Computed values

Mg2Cu4SiGeS6Se2 (space group #8)
functional: SCAN0
remark: doubtful: it includes the strain energy of another functional's geometry
formation energy referenced to the Cm phases of MgCu2SiS3Se and MgCu2GeS3Se: 0.632 meV/atom